First-principles data

One impact of a neutral 25 eV Ar atom on W(110) without adsorbates (arriving at 90° to the surface plane, directed at a point 0.1 Å from the highest tungsten atom, line of approach 0.10 Å from top W and 1.48 Å from W 2.1 Å down from the top, target at 0 K) was studied in r2SCAN molecular dynamics (remark: one trajectory, not a mean), where its Ar projectile depth at deepest penetration (from the topmost host atom, positive downward) equals -1.45 Å, its distance of closest approach between the projectile and any W atom equals 1.51 Å and its max. recoil KE of any W slab atom equals 11.20 eV. A surface Cu atom (bonded to H and 9 Cu; 0.1 Å above the adsorbate-free surface's top heavy atom) beside intact adsorbed SiHMe3 on uncovered (111) face of copper (at a coverage of 1.14/nm²) was studied in r2SCAN ΔSCF on r2SCAN+rVV10 geometries (remark: its lab check passed, but had no case like this), where its Cu 2p3/2 BE (vs. EF, one-point calibration to experiment) equals 932.81 eV, its Cu 2p3/2 relative binding energy (substrate line set to zero) equals 0.00 eV, its ΔBE_initial(Cu 2p3/2) vs. substrate peak equals 0.01 eV and its final-state term of ΔEB(Cu 2p3/2) relative to the substrate peak equals -0.01 eV. Within HISS, O-site F in amorphous In-Ga mixed oxide ([In]:[Ga] = 1:2) (averaged over sites, EF = CBM, ½F2 and ½O2 references) (remark: a learned potential made the glass; not checked against measurements; some sites trap no further electrons; some of its traps are shallow in r2SCAN, and may ionise in a larger cell) is found to have an E_form, charge state -1 of 0.36 eV. Within ωB97M-V/SMD//B3LYP-D4, the first intermediate in the aqueous cleavage of the Si-O bond of Si(OH)F2-OSi(OH)3 (a cluster model of SiO2) by water (3 further explicit waters, in pure water, associative path; at this point: adduct) is found to have a Si-O Wiberg bond order (bond to the leaving group) of 0.70, a central Si atomic charge (IAO) of 1.99 e and a leaving O atom charge (IAO) of -1.03 e. the Σ17 (334)[1-10] symmetric tilt grain boundary in CsCl-type RhAl was studied in DFT (r2SCAN) (remark: not checked against measurements; a lower structure may exist), where its grain boundary energy equals 1.72 J m-2 and its excess volume per area, ΔV/A equals 0.36 Å. The reaction N-H* + HfCp(NMe2)3 → N-Hf(C5H5)(NMe2)2* + HNMe2 (HfCp(NMe2)3 = (cyclopentadienyl)tris(dimethylamido)hafnium) at a full inhibitor layer of butanal (bound by butanal → C4H8O*; 0.9 per nm²) on NH2/NH-terminated amorphous Si3N4 (4.3 NH2/nm², 4.3 NH/nm²) (1.16 nm² supercell, gas pressure 10 Pa) was studied in transition-state theory on rev-vdW-DF2//r2SCAN+rVV10 (remark: not checked against measurements; its edge-sharing tetrahedra may be unusually reactive; one patch of a glass that a learned potential made; the slab has a lower form; with estimated vibrations), where its activation energy of the reaction from the adsorbed state, from the local Arrhenius slope at 250 °C equals 0.70 eV, its decadic logarithm of the rate coefficient in s⁻¹ for reaction out of the adsorbed state at 250 °C equals 4.3, its log10(k_−1/s⁻¹) for the reverse step at 250 °C equals 10.2 and its log10 γ (γ = reaction probability per collision) at 250 °C equals -6.4. Within HSE06 ΔSCF on r2SCAN+rVV10 geometries, an N atom (in C8H21HfN2; bonded to 2 C and Hf; one of 2 alike) of the adsorbed product of the step O-Hf(NEt2)3* → O-HfH(NEt2)2* + EtN=CHMe (earlier: Hf(NEt2)4 binds at O-H and loses NEt2 as HNEt2) on α-cristobalite SiO2(101) with 4.9 single silanols per nm² (coverage 0.61 per nm²) (remark: its lab check passed, but had no case like this; the product may have lower forms) is found to have an EB(N 1s) (adsorbate-free surface E_vac = 0, calibrated to one experimental line) of 402.69 eV. Within r2SCAN-D4//ωB97X-D3(BJ), the gas-phase dissociation BH2(OtBu) → BH(OtBu) + H (remark: not checked against measurements) is found to have a bond dissociation energy at 0 K of 4.16 eV.